{"compound": "Mg2Cd3STe4", "space_group": "Cm", "system": "Cu substituting for Cd (site 1 of 3), 1 in 9", "method": "HSE", "remark": "doubtful", "total spin magnetic moment of the cell [μ_B]": 0.500, "largest on-site spin moment [μ_B]": 0.099}
{"compound": "SrY2Te4", "space_group": "P2/m", "system": "neutral Y vacancy (site 2 of 2), 28-atom cell", "method": "mBEEF", "remark": "doubtful: the moment doesn't fit the electron count, so bands are partly filled on this k-mesh", "total spin magnetic moment of the cell [μ_B]": 2, "largest on-site spin moment [μ_B]": 0.249}
{"compound": "tetragonal SrTiO3", "space_group": "I4/mcm", "system": "Ag substituting for Ti, 1 in 8", "method": "r2SCAN+rVV10", "remark": "doubtful", "total spin magnetic moment of the cell [μ_B]": 0.111, "largest on-site spin moment [μ_B]": 0.044}
{"compound": "CsScHgF6", "space_group": "P312, #149", "system": "oxygen atom occupying a fluorine lattice site, 5.56% O doping", "method": "GGA-PBEsol", "total spin magnetic moment of the cell [μ_B]": 1, "largest on-site spin moment [μ_B]": 0.721}
{"compound": "Ni2Mo3O8", "space_group": "P63mc", "system": "Ga substituting for Ni (4-fold site), 1 in 4", "method": "HSE", "remark": "doubtful: the run may have ended in a false, metastable or unconverged electronic or spin state", "total spin magnetic moment of the cell [μ_B]": 5}
{"compound": "ε-InSe", "space_group": "P-6m2", "system": "Cd substituting for In (site 2 of 2), 1 in 16", "method": "r2SCAN+D3(BJ)", "remark": "doubtful: the moment doesn't fit the electron count, so bands are partly filled on this k-mesh", "total spin magnetic moment of the cell [μ_B]": 0.556, "largest on-site spin moment [μ_B]": 0.039}
{"compound": "wurtz-kesterite Li2CoSnS4", "system": "nickel atom occupying a lithium lattice site (site 2 of 2), 1 of 8 replaced", "method": "GGA-PBEsol", "remark": "doubtful: the moment doesn't fit the electron count, so bands are partly filled on this k-mesh", "total spin magnetic moment of the cell [μ_B]": 12.9, "largest on-site spin moment [μ_B]": 2.106}
{"compound": "CuI", "system": "neutral iodine antisite on the copper site in a sheet, cell size N_atoms = 36", "method": "r²SCAN", "remark": "doubtful: the moment doesn't fit the electron count, so bands are partly filled on this k-mesh", "total spin magnetic moment of the cell [μ_B]": 1.006, "largest on-site spin moment [μ_B]": 0.552}
{"compound": "orthorhombic AgCNS", "system": "cobalt atom occupying a silver lattice site, 1 of 8 replaced", "method": "r²SCAN", "total spin magnetic moment of the cell [μ_B]": 2, "largest on-site spin moment [μ_B]": 1.742}
{"compound": "MnIrPt2", "space_group": "P4/mmm, #123", "system": "neutral manganese antisite on the iridium site, cell size N_atoms = 32", "method": "r²SCAN", "remark": "doubtful: the run may have ended in a false, metastable or unconverged electronic or spin state", "total spin magnetic moment of the cell [μ_B]": 4.431}
{"compound": "γ-TeO2", "system": "gallium atom occupying a tellurium lattice site, 1 of 8 replaced", "method": "r2SCAN+D3(BJ)-ATM", "total spin magnetic moment of the cell [μ_B]": 1, "largest on-site spin moment [μ_B]": 0.166}
{"compound": "K2SrNiN6O12", "space_group": "Fm-3", "system": "neutral N vacancy, 44-atom cell", "method": "GGA-PBEsol", "total spin magnetic moment of the cell [μ_B]": 5.001, "largest on-site spin moment [μ_B]": 1.335}
{"compound": "Cu2CoGeS4", "space_group": "I-42m", "system": "Ag substituting for Cu, 1 in 8", "method": "r2SCAN+rVV10", "remark": "not the ground state", "total spin magnetic moment of the cell [μ_B]": 12, "largest on-site spin moment [μ_B]": 2.316}
{"compound": "CdZn5O6", "space_group": "C222, #21", "system": "neutral vacancy on the zinc sublattice (site 2 of 3), cell size N_atoms = 24", "method": "GGA-PBEsol", "remark": "doubtful: the moment doesn't fit the electron count, so bands are partly filled on this k-mesh", "total spin magnetic moment of the cell [μ_B]": 1.685, "largest on-site spin moment [μ_B]": 0.287}
{"compound": "Cs3Li3Fe3AsS5", "space_group": "P1, #1", "system": "mid pair", "method": "r2SCAN+rVV10", "total spin magnetic moment of the cell [μ_B]": 22, "largest on-site spin moment [μ_B]": 3.386}
{"compound": "smirnite (Bi2TeO5)", "system": "vanadium atom occupying a tellurium lattice site, 1 of 4 replaced", "method": "rVV10", "total spin magnetic moment of the cell [μ_B]": 1, "largest on-site spin moment [μ_B]": 0.579}